First-principles data

| formula | case | functional | remark | binding energy E_b of the carbon 1s level with respect to the vacuum level of the surface without adsorbates (calibrated to one measured line) [eV] |
|---|---|---|---|---|
| SiO2 (amorphous, Si-CH3 coverage 4.1 nm⁻²) | C atom (in a molecule with no bond to the surface; bonded to H, C and 2 Co) of intact adsorbed dicobalt hexacarbonyl tert-butylacetylene, θ = 0.69 nm⁻² | HSE06 ΔSCF on r2SCAN+rVV10 geometries | its lab check passed, but had no case like this; one small patch, and a learned potential made the glass | 289.06 |